Simulation summary

Cl₆KLiPd (P312); PET-OMat-S (machine-learned potential); incompressibility 14 GPa
Al₂As₅Ga₆N₃ (P1), phosphorus on the nitrogen site (site 2 of 3), substitution level 1/6; HISS; calculated gap between the highest occupied and lowest unoccupied levels 0.040 eV
CuGaSrZn₂ (010) (Imm2), 8.5 Å thick film; vdW-DF3-opt1; density of states within about 0.2 eV of the Fermi energy 0.665 states/eV per atom
BaCaGe₂Rh₂ (P4mm), antimony on the germanium site (site 2 of 2), substitution level 1/8; r2SCAN+SOC; substitutional energy 0.1 eV